{"formula": "gas-phase reaction Zn(iPr)Cl → ZnHCl + propene", "xc": "r²SCAN-D4//PBE0-D3(BJ)", "remark": "not checked against measurements", "Δ‡H at 298 K (one step) [kJ/mol]": 203.8}